tetragonal HfZrSiGeO8 (I-4) | DFT-PBEsol (remark: doubtful: it includes the strain energy of another functional's geometry) | heat of formation -2.95 eV atom⁻¹
SnSi4Ge5 (Cm) | DFT-PBE | DOS within ~0.4 eV of EF 0.061 states/eV per atom
Ni3PSn2Cl (R3m) | DFT-PBEsol | DOS within ~0.4 eV of EF 0.499 states/eV per atom
monoclinic GeSi2N4 (P2_1/m), neutral nitrogen vacancy (site 3 of 4), pure-element reservoirs, 28-atom supercell | PET-OMat-S (machine-learned potential) | energy of formation 4.03 eV
tantalum monocarbide, (11-20)-oriented film, thickness ≈ 8 Å, Nb substituted for the outermost Ta | DFT-PBEsol | calculated band-gap energy 0.00 eV
(11-20) rhombohedral Zn2STe surface (R3m), 6.2 Å thick film | DFT-PBE | average distance from each atom to its closest neighbor 2.387 Å | film thickness measured between the outermost atomic centers 4.754 Å | shortest interatomic distance d_min 2.279 Å
trigonal TaMoN2 (P-3m1) | DFT-PBEsol | single-crystal elastic constant C13 213.5 GPa | single-crystal elastic constant C33 819.0 GPa | single-crystal elastic constant C44 286.9 GPa
cubic SnSi3Ge4 (P-43m) | RPBE | calculated band-gap energy 0.31 eV